Computed values

Formula & Case & Functional & Remark & Result \\
\hline
anatase TiO2 with 6 Ti replaced by Ge in a supercell of 8 formula units & stress-free C2/m structure, one SQS configuration & r²SCAN+rVV10 & not checked against measurements & average length of the bonds to titanium 1.936 angstrom; ECoN(Ti) 6; average length of the bonds to germanium 1.890 angstrom; ECoN(Ge) 6 \\
rutile TiO2 with 1 Zr for Ti in 8 formula units & (101) film clamped to the lattice of IrO2, space group P-1 & r²SCAN+rVV10 & not checked against measurements; for one orientation of the dopants & average length of the bonds to titanium 1.946 angstrom; shortest Ti bond length 1.886 angstrom; ECoN(Ti) 5.9; maximum atomic displacement of Ti relative to its ideal position 0.11 angstrom; average length of the bonds to zirconium 2.060 angstrom; shortest Zr bond length 2.035 angstrom \\
a (100) superlattice of rutile TiO2 and SiO2 & 7 and 1 cation planes in turn, stress-free, space group P2/m & r²SCAN+rVV10 & not checked against measurements & average length of the bonds to titanium 1.947 angstrom; shortest Ti bond length 1.900 angstrom; ECoN(Ti) 5.9; maximum atomic displacement of Ti relative to its ideal position 0.16 angstrom; average length of the bonds to silicon 1.818 angstrom; shortest Si bond length 1.753 angstrom \\
brookite TiO2 with 1 Al for Ti and 1 P for Ti in 8 formula units & lowest arrangement found, stress-free, space group P1 & r²SCAN+rVV10 & not checked against measurements; the brookite cell is partly reconstructed; the brookite cell's phonons weren't tested & average length of the bonds to titanium 1.933 angstrom; ECoN(Ti) 5.4; average length of the bonds to aluminum 1.900 angstrom; ECoN(Al) 5.8; average length of the bonds to phosphorus 1.548 angstrom; ECoN(P) 4 \\
TiO2:Gd,H (rutile, 1 Gd_Ti + 1 H_i in 8 f.u.) & space group P1, fully optimized lattice, most stable atomic arrangement found & r²SCAN+rVV10 & not checked against measurements & average length of the bonds to titanium 1.933 angstrom; shortest Ti bond length 1.831 angstrom; ECoN(Ti) 5.3; maximum atomic displacement of Ti relative to its ideal position 0.31 angstrom; average length of the bonds to gadolinium 2.237 angstrom; shortest Gd bond length 2.193 angstrom \\
anatase polymorph of TiO2 with 2 In and 1 W incorporated substitutionally at Ti sites for every 8 formula units & space group P1, fully optimized lattice, most stable atomic arrangement found & r²SCAN+rVV10 & not checked against measurements & average length of the bonds to titanium 1.950 angstrom; shortest Ti bond length 1.845 angstrom; ECoN(Ti) 5.7; maximum atomic displacement of Ti relative to its ideal position 0.16 angstrom; average length of the bonds to indium 2.118 angstrom; shortest In bond length 2.077 angstrom \\
B-substituted anatase TiO2 with 2 B on the Ti sublattice and 1 vacancy on the O sublattice per 16 f.u. & lowest-energy arrangement identified, zero stress, space group P-1 & r²SCAN+rVV10 & not checked against measurements & average length of the bonds to titanium 1.931 angstrom; ECoN(Ti) 5.6; average length of the bonds to boron 1.372 angstrom; ECoN(B) 3 \\
α-PbO2 phase of TiO2 with 1 Lu substituting for Ti and 1 F for O per 8-formula-unit cell & space group P1, fully optimized lattice, most stable atomic arrangement found & r²SCAN+rVV10 & not checked against measurements; the α-PbO2-type cell's phonons weren't tested & average length of the bonds to titanium 1.935 angstrom; ECoN(Ti) 5.4; average length of the bonds to lutetium 2.138 angstrom; ECoN(Lu) 5.9 \\
anatase TiO2 supercell of 12 formula units containing 3 substitutional Sc (Ti site) and 1 interstitial Sc & space group P1, fully optimized lattice, most stable atomic arrangement found & r²SCAN+rVV10 & not checked against measurements & average length of the bonds to titanium 1.935 angstrom; shortest Ti bond length 1.819 angstrom; ECoN(Ti) 5.4; maximum atomic displacement of Ti relative to its ideal position 0.28 angstrom; average length of the bonds to scandium 2.073 angstrom; shortest Sc bond length 1.981 angstrom \\
rutile-phase TiO2 with 1 substitutional Sn on the Ti sublattice per 8-formula-unit supercell & (110) epi layer, fully strained to SnO2, sp. gr. C1m1 & r²SCAN+rVV10 & not checked against measurements & average length of the bonds to titanium 1.940 angstrom; shortest Ti bond length 1.750 angstrom; ECoN(Ti) 4.9; maximum atomic displacement of Ti relative to its ideal position 0.35 angstrom; average length of the bonds to tin 2.088 angstrom; shortest Sn bond length 2.072 angstrom \\
rutile TiO2 with 1 Sn for Ti in 8 formula units & (110) film at 0% biaxial strain, space group C2/m & r²SCAN+rVV10 & not checked against measurements & average length of the bonds to titanium 1.955 angstrom; shortest Ti bond length 1.901 angstrom; ECoN(Ti) 5.9; maximum atomic displacement of Ti relative to its ideal position 0.10 angstrom; average length of the bonds to tin 2.042 angstrom; shortest Sn bond length 2.031 angstrom \\
α-PbO2-type TiO2 with 1 Pb for Ti and 2 F for O in 8 formula units & lowest arrangement found, stress-free, space group P1 & r²SCAN+rVV10 & not checked against measurements; the α-PbO2-type cell is partly reconstructed; functionals give different forms of the α-PbO2-type cell; the α-PbO2-type cell's phonons weren't tested & average length of the bonds to titanium 1.911 angstrom; ECoN(Ti) 4.9; average length of the bonds to lead 2.374 angstrom; ECoN(Pb) 5.7 \\
rutile cell of 8 TiO2 formula units in which 1 Ca and 2 Ta occupy Ti sites & most stable configuration found, cell and ions fully relaxed, Cm symmetry & r²SCAN+rVV10 & not checked against measurements & average length of the bonds to titanium 1.939 angstrom; shortest Ti bond length 1.804 angstrom; ECoN(Ti) 5.3; maximum atomic displacement of Ti relative to its ideal position 0.28 angstrom; average length of the bonds to tantalum 1.980 angstrom; shortest Ta bond length 1.912 angstrom \\
TiO2 rutile with mixed substitutional and interstitial Be doping (1 Ti-site Be and 1 Be_i per 8 f.u.) & space group P1, fully optimized lattice, most stable atomic arrangement found & r²SCAN+rVV10 & not checked against measurements; the rutile cell is partly reconstructed & average length of the bonds to titanium 1.948 angstrom; shortest Ti bond length 1.851 angstrom; ECoN(Ti) 5.7; maximum atomic displacement of Ti relative to its ideal position 0.17 angstrom; average length of the bonds to beryllium 1.632 angstrom; shortest Be bond length 1.577 angstrom \\
α-PbO2 form of TiO2 co-doped on the Ti sublattice with 1 Mg and 2 Ta per 16 formula units & space group C2, fully optimized lattice, most stable atomic arrangement found & r²SCAN+rVV10 & not checked against measurements; the α-PbO2-type cell's phonons weren't tested & average length of the bonds to titanium 1.941 angstrom; ECoN(Ti) 5.5; average length of the bonds to magnesium 2.052 angstrom; ECoN(Mg) 5.9; average length of the bonds to tantalum 1.968 angstrom; ECoN(Ta) 5.7 \\
α-PbO2-type TiO2 with 1 Ga for Ti and 1 Cl for O in 8 formula units & lowest arrangement found, stress-free, space group P1 & r²SCAN+rVV10 & not checked against measurements; the α-PbO2-type cell's phonons weren't tested & average length of the bonds to titanium 1.924 angstrom; ECoN(Ti) 4.9; average length of the bonds to gallium 1.966 angstrom; ECoN(Ga) 5.4 \\
perovskite SrTiO3 with 6 La for Sr and 6 Al for Ti in 8 formula units & one quasi-random cell, stress-free, space group Ama2 & r²SCAN+rVV10 & not checked against measurements & average length of the bonds to titanium 1.932 angstrom; shortest Ti bond length 1.908 angstrom; ECoN(Ti) 6; maximum atomic displacement of Ti relative to its ideal position 0.04 angstrom; maximum atomic displacement of O relative to its ideal position 0.31 angstrom \\
anatase polymorph of TiO2 with 1 Y and 1 P incorporated substitutionally at Ti sites for every 8 formula units & most stable configuration found, cell and ions fully relaxed, Cm symmetry & r²SCAN+rVV10 & not checked against measurements; the anatase cell is partly reconstructed & average length of the bonds to titanium 1.922 angstrom; shortest Ti bond length 1.850 angstrom; ECoN(Ti) 5.4; maximum atomic displacement of Ti relative to its ideal position 0.79 angstrom; average length of the bonds to yttrium 2.279 angstrom; shortest Y bond length 2.210 angstrom \\
perovskite BaTiO3 with 1 Mg for Ti and 2 Ta for Ti in 8 formula units & lowest arrangement found, stress-free, space group Cm & r²SCAN+rVV10 & not checked against measurements & average length of the bonds to titanium 1.950 angstrom; shortest Ti bond length 1.826 angstrom; ECoN(Ti) 5.1; maximum atomic displacement of Ti relative to its ideal position 0.20 angstrom; maximum atomic displacement of O relative to its ideal position 0.14 angstrom \\
TiO2:Y,H (rutile, 1 Y_Ti + 1 H_i in 16 f.u.) & space group P1, fully optimized lattice, most stable atomic arrangement found & r²SCAN+rVV10 & not checked against measurements; the rutile cell can't hold a distortion that may lower it & average length of the bonds to titanium 1.951 angstrom; shortest Ti bond length 1.846 angstrom; ECoN(Ti) 5.8; maximum atomic displacement of Ti relative to its ideal position 0.22 angstrom; average length of the bonds to yttrium 2.193 angstrom; shortest Y bond length 2.178 angstrom \\
TiO2 in the rutile structure & (100) film clamped to the lattice of RuO2, space group Pnn2 & r²SCAN+rVV10 & not checked against measurements & average length of the bonds to titanium 1.946 angstrom; shortest Ti bond length 1.875 angstrom; ECoN(Ti) 5.5; maximum atomic displacement of Ti relative to its ideal position 0.16 angstrom; maximum atomic displacement of O relative to its ideal position 0.02 angstrom \\
anatase polymorph of TiO2 with 2 La and 1 Mo incorporated substitutionally at Ti sites for every 8 formula units & space group P1, fully optimized lattice, most stable atomic arrangement found & r²SCAN+rVV10 & not checked against measurements; the anatase cell is probably only metastable; the anatase cell is partly reconstructed & average length of the bonds to titanium 1.925 angstrom; ECoN(Ti) 5.3; average length of the bonds to lanthanum 2.426 angstrom; ECoN(La) 6.5; average length of the bonds to molybdenum 1.838 angstrom; ECoN(Mo) 4.9 \\
TiO2 in the rutile structure & epitaxial (101) film, +3% in-plane biaxial strain, P1 symmetry & r²SCAN+rVV10 & not checked against measurements & average length of the bonds to titanium 1.957 angstrom; shortest Ti bond length 1.867 angstrom; ECoN(Ti) 5.6; maximum atomic displacement of Ti relative to its ideal position 0.15 angstrom; maximum atomic displacement of O relative to its ideal position 0.04 angstrom \\
(Ta + N)-doped rutile TiO2 (8-f.u. cell, 1 Ti replaced with Ta, 1 O replaced with N) & most stable configuration found, cell and ions fully relaxed, Cm symmetry & r²SCAN+rVV10 & not checked against measurements & average length of the bonds to titanium 1.960 angstrom; shortest Ti bond length 1.862 angstrom; ECoN(Ti) 5.8; maximum atomic displacement of Ti relative to its ideal position 0.11 angstrom; average length of the bonds to tantalum 1.978 angstrom; shortest Ta bond length 1.957 angstrom \\